Computed values

| crystal | case | functional | remark | average electrostatic potential at the atoms of layer 5 relative to those of layer 4 (layers numbered from the bottom) [mV] | upward e⁻ transfer (layer 4 → layer 5) [×10¹² cm⁻²] |
|---|---|---|---|---|---|
| 5-layer stack of MoS2 in AbA BcB CbC AcA CbC stacking | sites lettered from the bottom, anions in capitals | r2SCAN+rVV10 | not checked against measurements | -61.8 | 1.81 |
| a 5-layer stack of BN in Ab Bc Cb Ba Ac stacking | sites lettered from the bottom, anions in capitals | r2SCAN+rVV10 | not checked against measurements | 93.9 | -2.94 |